{"compound": "Tl2PbICl3", "space_group": "Cm, no. 8", "method": "GGA-PBEsol", "remark": "doubtful: the cell and its end members may not have kept one structure", "ΔE_mix vs. C2/m Tl2PbI4 and C2/m Tl2PbCl4 [meV atom⁻¹]": 3.569}